First-principles data

crystal & symmetry & case & method & result & expt. \\
\hline
orthorhombic ordered Si$_{0.5}$Ge$_{0.5}$ & Ama2, no. 40 & -0.8% uniaxial strain along [100] & PBEsol & lowest Γ-point phonon frequency excluding acoustic modes (imaginary reported as negative) 63.64 1/cm & - \\
Ta3SeI7 & P63mc & at 2 GPa & PBE+D3(BJ) & lowest Γ-point phonon frequency excluding acoustic modes (imaginary reported as negative) 25.11 1/cm & - \\
tetragonal barium metatitanate & P4mm, no. 99 & on the lattice of PbTiO3 & PBE & lowest Γ-point phonon frequency excluding acoustic modes (imaginary reported as negative) 152.1 1/cm; orientationally averaged electronic relative permittivity ε$_{r}$,∞ 5.250; directionally averaged long-wavelength refractive index 2.291 & unstrained BaTiO3 (P4mm): electronic permittivity = 5.8 (square of refractive index); unstrained BaTiO3 (perovskite, P4mm): refractive index = 2.4 \\
cubic Mg$_{2}$AlTaO$_{6}$ & Fm-3m, no. 225 & - & r2SCAN+rVV10 & lowest Γ-point phonon frequency excluding acoustic modes (imaginary reported as negative) -323.8 1/cm & - \\
LaOBiS2 & P4/nmm & +0.75% uniaxial strain along [110] & r2SCAN+rVV10 & lowest Γ-point phonon frequency excluding acoustic modes (imaginary reported as negative) -91.79 1/cm & - \\
NiAs-type SnCu & - & +1% uniaxial strain along [0001] & LDA & lowest Γ-point phonon frequency excluding acoustic modes (imaginary reported as negative) 124.5 1/cm & - \\
LaAlH6 & R-3m & +1% biaxial strain in the (0001) plane & MACE-MPA-0+D3(BJ) (machine-learned potential) & lowest Γ-point phonon frequency excluding acoustic modes (imaginary reported as negative) -251.1 1/cm & - \\
monoclinic In$_{4}$GaScN$_{6}$ & Cm, no. 8 & - & PET-MAD-S 1.6 (machine-learned potential) & lowest Γ-point phonon frequency excluding acoustic modes (imaginary reported as negative) 99.40 1/cm & - \\